Simulation summary

Calculations on a phosphorus dopant on a sulfur site (PS) in In₂SeS in P6₃mc, #186 (sublattice concentration 1/8) with rVV10 (remark: doubtful: the moment doesn't fit the electron count, so bands are partly filled on this k-mesh) yield a calculated occupied-unoccupied gap of 0.000 eV.
With PBE+D3(BJ), we obtain for Bi substituting for Mo in WMoS3Se in P3m1 (11.1% Bi) a calculated occupied-unoccupied gap of 0.000 eV.
With PBE, we obtain for PbSn₄Se₅ in I4/mmm, #139 a calculated occupied-unoccupied gap of 0.000 eV.
With PBE+D3, we obtain for the neutral gallium vacancy (VGa) (site 2 of 2) in InGaN₂ in P3m1, #156 (32-atom simulation cell) a calculated occupied-unoccupied gap of 0.000 eV.
With PBEsol0, we obtain for an aluminum dopant on a silicon site (AlSi) (6-fold site) in Ge₃Si₃N₈ in Imm2, #44 (sublattice concentration 1/6) a calculated occupied-unoccupied gap of 0.000 eV.
With HSE03, we obtain for a lead dopant on an indium site (PbIn) (next to 1 Ga and 3 S) in In₂Ga₂SSe₃ in P3m1, #156 (Pb doping level: 12.5%) (remark: doubtful: the step to a band edge, which was taken from another method's bands, may not hold here) a calculated occupied-unoccupied gap of 0.000 eV.
Calculations on the neutral tellurium vacancy (VTe) (site 2 of 6) in Bi₅SbTe₆ in P3m1, #156 (36-atom simulation cell) with PBEsol+D3(BJ) yield a calculated occupied-unoccupied gap of 0.128 eV.
Calculations on the neutral nitrogen vacancy (VN) (4-fold site) in GaB₂N₂As in Cm, #8 (36-atom simulation cell) with revPBE+D3(BJ) yield a calculated occupied-unoccupied gap of 0.000 eV.
With HSE06+D3(BJ)-ATM, we obtain for the neutral oxygen vacancy (Vac_O) (site 7 of 8) in Al₂TaVO₈ in Cm, #8 (36-atom simulation cell) a calculated occupied-unoccupied gap of 1.223 eV, a total spin magnetic moment of the cell of 2 μB and a maximum atom-resolved spin moment of 0.755 μB.
With PBE, we obtain for a boron dopant on a silicon site (BSi) (site 2 of 7) in Ge₃Si₇ in Cm, #8 (sublattice concentration 1/21) a calculated occupied-unoccupied gap of 0.000 eV.
Calculations on a neutral arsenic-on-antimony antisite (AsSb) (site 2 of 2) in In₄AsSb₂P in Pm, #6 (32-atom simulation cell) with HSEsol yield a calculated occupied-unoccupied gap of 0.117 eV.
Calculations on the neutral germanium vacancy (VGe) (site 2 of 2) in SnGe₂S₃ in P3m1, #156 (24-atom simulation cell) with rev-vdW-DF2 yield a calculated occupied-unoccupied gap of 0.000 eV.
Calculations on a neutral antimony-on-gallium antisite (SbGa) (site 2 of 3) in GaAlSb₂ in Pm, #6 (24-atom simulation cell) with AM05 yield a calculated occupied-unoccupied gap of 0.000 eV.
Calculations on a cadmium dopant on an aluminum site (CdAl) (next to 4 Sb) in In₂Al₂PSb₃ in P3m1, #156 (Cd doping level: 25%) with PBEsol yield a calculated occupied-unoccupied gap of 0.000 eV.
Calculations on the neutral mercury vacancy (VHg) (site 5 of 6) in Hg₆S₃Se₂Te in P3m1, #156 (36-atom simulation cell) with PBE yield a calculated occupied-unoccupied gap of 0.000 eV.
With PBE+D3(BJ), we obtain for a neutral Cu interstitial in InGaNAs in P3m1 (32-atom cell) a calculated occupied-unoccupied gap of 0.000 eV.